a-InGaZnO (In:Ga:Zn = 3:1:1), O atom (bonded to 1 In, 1 Ga and 1 Zn at 1.89 to 2.01 Å), quenched, defect-free, sample ID 5 | LAK on r2SCAN geometries (remark: such values missed their lab check; a learned potential made the glass) | electric quadrupole coupling constant C_Q of the O-17 nucleus: -4.84 MHz
ZnO, N_i, 1 × 10^20 defects per cm^3, each with charge +1 and 2 unpaired electrons, no scattering by free carriers, mean over crystal directions | r2SCAN + T-matrix and Boltzmann transport (remark: this method missed its lab check on dopants that give free carriers; the defect's scattering is probably a little low; leaves out scattering by the defect's spin or reorientation; rough, as an atom is too loosely held to be harmonic) | lattice thermal conductivity κ_L at room temperature with the defect modeled as a massless force-constant perturbation: 36.5 W m-1 K-1
adsorbate-free InP(110), band of the C-H stretch of CH3 bonded to N (the higher in wavenumber of 2 such; one mode per cell) at the reacting site after the step SiMe3(NMe2) → SiMe3* + NMe2*, cell area 1.5 nm² | rev-vdW-DF2 (remark: not checked against measurements; the product may have lower forms) | per-cell infrared absorption intensity for light polarized normal to the surface: 29 km/mol
hydroxylated α-cristobalite SiO2(101) (single silanols, 4.9 OH/nm²), band of the O-H stretch of weakly hydrogen-bonded OH bonded to Si (the lower in wavenumber of 2 such; one mode per cell) at the reacting site after the step Mg-O-H* + HfCl4 → Mg-O-HfCl3* + HCl (earlier: MgCp2 binds at O-H and loses Cp as CpH, then H2O replaces the grafted group's Cp with OH, releasing CpH), cell area 1.6 nm² | rev-vdW-DF2 (remark: the product may have lower forms) | mean internuclear distance r of the bonds taking part in the stretch: 0.980 Å
Al-doped ferroelectric orthorhombic ZrO2 (Pca2_1, 12.5% of cation sites) with charge-compensating vacancies on 3.12% of the O sites and the dopants successively filling adjacent cation planes perpendicular to the a axis, crossing pathway (O through the cation planes, via Pbcm), uniform ferroelectric switching in a Zr28Al4O62 supercell at zero stress | PBEsol (remark: not checked against measurements; the polar phase is strongly distorted) | energy barrier for polarization reversal: 184.2 meV per formula unit | reaction energy of polarization switching, E_final − E_initial, without dopant rearrangement: 47.7 meV per formula unit | switched charge density along c divided by two (P_s): 82.9 μC cm⁻²
Sn on B's site beside O on N's site in free-standing monolayer h-BN | r2SCAN+rVV10+SOC (remark: the conduction band edge is a weakly bound state; such values missed their lab check) | (+1/0) level's depth below the conduction band minimum: 5.71 eV | (0/−1) level's depth below the conduction band minimum: 0.65 eV
rhombohedral perovskite LaAlO3, Rh_Al | DD-RSH-CAM (remark: less sure for a partly filled d or f shell; r2SCAN misplaces the host's 4f levels; the host's gap may be too wide) | (+2/+1) level relative to the valence band maximum: 1.14 eV | (+2/+1) level's depth below the conduction band minimum: 5.28 eV | (+1/0) level relative to the valence band maximum: 1.93 eV | (+1/0) level's depth below the conduction band minimum: 4.49 eV | (0/−1) level relative to the valence band maximum: 5.03 eV | (0/−1) level's depth below the conduction band minimum: 1.39 eV
a-InGaZnO (In:Ga:Zn = 4:1:1), O atom (bonded to 2 In and 1 Zn; 3.69 Å from the defect) at interstitial H (charge -1; as a hydroxyl; nearest metals In at 2.5 Å, In at 2.7 Å, In at 2.8 Å, In at 3.2 Å and In at 3.3 Å) | r²SCAN (remark: such values missed their lab check; a learned potential made the glass; metals trap two of the electrons, and in HSE06 such forms are almost never as stable as charge +1; includes a lasting rearrangement of the glass; the sign means little, as η is near 1) | electric quadrupole coupling constant C_Q of the O-17 nucleus: -4.81 MHz | η (EFG): 0.95